Computed values

Within r2SCAN+U, SnTaV2O8 (Cmmm) is found to have a magnetic moment of 0.25 μB per atom.
Within DFT-r2SCAN, thallium copper niobium sulfide (TlCu2NbS4) (Ama2) is found to have a field gradient Vzz (Tl) of -4.19 ×10²¹ V/m², a field gradient's asymmetry (Tl) of 0.24, a field gradient Vzz (Nb) of -4.43 ×10²¹ V/m², a field gradient's asymmetry (Nb) of 0.18, a quadrupole coupling size (Nb) of 34.2 MHz and a highest NQR line (Nb) of 5.69 MHz.
Sr4Ir2Zn3 (C2/m) was studied in DFT-r2SCAN, where its elastic constant (C44) equals 14.5 GPa, its elastic constant (C55) equals 21.8 GPa, its elastic constant (C66) equals 25.0 GPa, its elastic constant (C15) equals -3.3 GPa, its elastic constant (C25) equals -4.4 GPa and its elastic constant (C35) equals 7.6 GPa.
Within DFT-HSE06, Li3FeF6 (lithium hexafluoroferrate) (Pna2_1) is found to have a sizes of the largest moments within atomic spheres (Fe) of 4.11 μB and a sizes of the largest moments within atomic spheres (F) of 0.10 μB.